r2SCAN meta-GGA predicts that MnTaSi (space group Pnma) has an E_form of -0.6 eV per atom.

r2SCAN meta-GGA gives Tl2Hf2C (space group P63/mmc) an E_form of -0.5 eV per atom.